Calculated properties

Task: estimate the r²SCAN result for a Zn atom (bonded to 4 O; 2.50 Å from the defect) at interstitial H (charge +1; as a hydroxyl; nearest metals Ga at 2.3 Å, Ga at 2.3 Å, Zn at 2.5 Å, In at 2.9 Å and In at 3.0 Å) in reduced-density amorphous InGaZnO<sub>4</sub> (ρ = 5.53 g cm⁻³) (remark: not checked against measurements; a learned potential made the glass; includes a lasting rearrangement of the glass; without the cell's charged background, about 0.2 eV higher per unit of positive charge; with the core hole its sign may differ).
Answer: initial-state chemical shift of the Zn 1s binding energy from its mean in the defect-free film -0.28 eV and defect-induced initial-state shift in the Zn 1s binding energy of the same atom 0.13 eV

Task: estimate the r²SCAN result for a Zn atom (bonded to 5 O; 3.66 Å from the defect) at an O vacancy holding two H (charge 0; as two H on metals; the missing O was bonded to 1 In, 1 Ga and 1 Zn; nearest metals Zn at 1.9 Å, Ga at 1.9 Å, In at 2.3 Å, Zn at 3.4 Å and Zn at 3.5 Å) in amorphous In-Ga-Zn oxide (In:Ga:Zn = 5:1:6) (remark: not checked against measurements; a learned potential made the glass; with the core hole its sign may differ).
Answer: initial-state chemical shift of the Zn 1s binding energy from its mean in the defect-free film -0.03 eV and defect-induced initial-state shift in the Zn 1s binding energy of the same atom 0.00 eV

Task: estimate the r²SCAN result for a Zn atom (bonded to 4 O; 2.52 Å from the defect) at interstitial H (charge +1; as a hydroxyl; nearest metals Zn at 2.2 Å, Zn at 2.5 Å, Zn at 2.5 Å, In at 2.7 Å and Zn at 3.1 Å) in a-InGaZnO (In:Ga:Zn = 1:1:2) (remark: not checked against measurements; a learned potential made the glass; without the cell's charged background, about 0.2 eV higher per unit of positive charge; with the core hole its sign may differ).
Answer: initial-state chemical shift of the Zn 1s binding energy from its mean in the defect-free film -0.49 eV and defect-induced initial-state shift in the Zn 1s binding energy of the same atom 0.11 eV

Q: What does r²SCAN give for a Zn atom (bonded to 3 O; to 4 O without the defect; 2.76 Å from the defect) at interstitial H (charge -1; as a hydroxyl; nearest metals In at 2.4 Å, Zn at 2.5 Å, Zn at 2.6 Å, Zn at 2.8 Å and Zn at 2.9 Å) in amorphous In-Zn oxide (In:Zn = 1:3) (remark: not checked against measurements; a learned potential made the glass; it may ionize in a larger cell; metals trap two of the electrons, and in HSE06 such forms are almost never as stable as charge +1; includes a lasting rearrangement of the glass; without the cell's charged background, about 0.2 eV higher per unit of positive charge; with the core hole its sign may differ)?
A: The initial-state chemical shift of the Zn 1s binding energy from its mean in the defect-free film is 0.73 eV and the defect-induced initial-state shift in the Zn 1s binding energy of the same atom is 0.46 eV.

Q: What does r²SCAN give for a Zn atom (with a share of the trapped electrons; neighbours O at 1.95, 1.98 and 2.37 Å; nearest metal Zn at 2.41 Å; 2.38 Å from the defect) at interstitial H (charge -1; as a hydroxyl; nearest metals Zn at 2.4 Å, Zn at 2.4 Å, Zn at 2.6 Å, Zn at 2.6 Å and Zn at 2.7 Å) in amorphous Ga-Zn oxide (Ga:Zn = 1:5) (remark: not checked against measurements; a learned potential made the glass; metals trap two of the electrons, and in HSE06 such forms are almost never as stable as charge +1; includes a lasting rearrangement of the glass; without the cell's charged background, about 0.2 eV higher per unit of positive charge; with the core hole its sign may differ)?
A: The initial-state chemical shift of the Zn 1s binding energy from its mean in the defect-free film is 0.58 eV and the defect-induced initial-state shift in the Zn 1s binding energy of the same atom is 1.07 eV.

Q: What does r²SCAN give for a Zn atom (bonded to 4 O; 3.97 Å from the defect) at interstitial H (charge -1; as a hydroxyl; nearest metals Ga at 2.2 Å, Ga at 2.4 Å, Zn at 2.4 Å, Zn at 2.6 Å and Zn at 2.7 Å) in amorphous Ga-Zn-O with Ga:Zn = 1:1 (remark: not checked against measurements; a learned potential made the glass; metals trap two of the electrons, and in HSE06 such forms are almost never as stable as charge +1; includes a lasting rearrangement of the glass; without the cell's charged background, about 0.2 eV higher per unit of positive charge; with the core hole its sign may differ)?
A: The initial-state chemical shift of the Zn 1s binding energy from its mean in the defect-free film is -0.42 eV and the defect-induced initial-state shift in the Zn 1s binding energy of the same atom is -0.08 eV.

Q: What does r²SCAN give for a Zn atom (neighbours O at 1.91, 2.02, 2.16 and 2.16 Å; H at 1.73 Å; nearest metal In at 2.98 Å; 1.73 Å from the defect) at an O vacancy holding one H (charge -1; as H on metal; the missing O was bonded to 2 In, 1 Ga and 1 Zn; nearest metals Zn at 1.8 Å, In at 1.8 Å, Zn at 2.5 Å, In at 2.7 Å and In at 3.5 Å) in a-InGaZnO (In:Ga:Zn = 4:1:1) (remark: not checked against measurements; a learned potential made the glass; it may ionize in a larger cell; metals trap two of the electrons, and in HSE06 such forms are almost never as stable as charge +1; without the cell's charged background, about 0.2 eV higher per unit of positive charge; with the core hole its sign may differ)?
A: The initial-state chemical shift of the Zn 1s binding energy from its mean in the defect-free film is 0.25 eV and the defect-induced initial-state shift in the Zn 1s binding energy of the same atom is 0.37 eV.

Q: What does r²SCAN give for a Zn atom (bonded to 5 O; 2.67 Å from the defect) at an O vacancy holding two H (charge +2; as one H on metal and a hydroxyl; the missing O was bonded to 2 Ga and 1 Zn; nearest metals Ga at 1.8 Å, Zn at 1.9 Å, Ga at 2.0 Å, Ga at 3.2 Å and Ga at 3.4 Å) in a-InGaZnO (In:Ga:Zn = 1:1:4) (remark: not checked against measurements; a learned potential made the glass; without the cell's charged background, about 0.2 eV higher per unit of positive charge; with the core hole its sign may differ)?
A: The initial-state chemical shift of the Zn 1s binding energy from its mean in the defect-free film is -0.30 eV and the defect-induced initial-state shift in the Zn 1s binding energy of the same atom is 0.15 eV.